DFT results

Task: estimate the DFT (PBEsol) result for NbTi2C2 [R-3m] (remark: without LO-TO splitting).
Answer: highest Γ-point phonon frequency 638 1/cm

Task: estimate the PET-OMAD-S (machine-learned potential) result for Cu$_3$MgB [P6$_3$/mmc, No. 194] (remark: without LO-TO splitting).
Answer: highest Γ-point phonon frequency 548 1/cm

Q: What does r2SCAN meta-GGA give for NbLa$_2$AsO$_8$ [I-4m2, No. 119] (biaxially strained by +1% in the (100) plane) (remark: without LO-TO splitting)?
A: The highest Γ-point phonon frequency is 874 1/cm.

Task: estimate the DFT (PBEsol) result for W$_2$NbC [Cmcm, No. 63] (remark: without LO-TO splitting).
Answer: highest Γ-point phonon frequency 538 1/cm

Task: estimate the rVV10 result for ordered AuBr$_{0.5}$I$_{0.5}$ [P-42$_1$m, No. 113] (P = 2 GPa) (remark: without LO-TO splitting).
Answer: highest Γ-point phonon frequency 222 1/cm

Q: What does vdW-DF-C09 give for HgLiRbF$_6$ [P312, No. 149] (remark: without LO-TO splitting)?
A: The highest Γ-point phonon frequency is 429 1/cm.

Q: What does r2SCAN meta-GGA give for B2 PdLi (biaxially strained by +1% in the (111) plane) (remark: without LO-TO splitting)?
A: The highest Γ-point phonon frequency is 384 1/cm.

Q: What does PET-OMat-S (machine-learned potential) give for Ba$_3$Sb$_2$O$_8$ [R-3m, No. 166] (biaxially strained by -2.4% in the (0001) plane) (remark: without LO-TO splitting)?
A: The highest Γ-point phonon frequency is 745 1/cm.